HfZr2TaS8, neutral point defect V_S (site 2 of 4) in a sheet, 24-atom cell, from the pure elements
functional: PET-MAD-S 1.6 (machine-learned potential)
formation enthalpy: 3.3 eV

ReNi2In [Fm-3m, no. 225]
functional: DFT-PBE
calculated E_gap: 0.0 eV

ordered Hf0.8Ti0.2S2 [P-1, no. 2]
functional: PBE+D3(BJ)
lattice constant a: 3.567 Å
b lattice parameter: 5.716 Å
unit cell dimension c: 15.52 Å

AlN [F-43m, no. 216], (110)-oriented surface, 6.2 Å film
functional: DFT-PBEsol
γ_surf: 2.4 J/m2

Sr [Im-3m, no. 229], (110)-oriented surface, 13.2 Å film
functional: DFT (LDA)
remark: doubtful: it includes the strain energy of another functional's geometry
γ_surf: 0.4 J/m2

ordered Si0.5Ge0.5 [I212121, no. 24], point defect Bi_Si (site 2 of 2), 1 in 16
functional: DFT-r2SCAN
lattice constant a: 5.608 Å
b lattice parameter: 5.602 Å
unit cell dimension c: 11.13 Å
doped-site bond distance d_avg, averaged over the 4 nearest neighbours: 2.667 Å
atomic volume change ΔΩ/Ω0: 2.493 %

ordered MoS1.5Se0.5 [P21/m, no. 11]
functional: PET-MAD-S 1.6+D3(BJ) (machine-learned potential)
enthalpy of formation: -1.0 eV per atom

Bi2O3 [R-3c, no. 167], (0001)-oriented surface, 6.9 Å film
functional: PBE+D3(BJ)
remark: doubtful: it includes the strain energy of another functional's geometry
γ_surf: 0.6 J/m2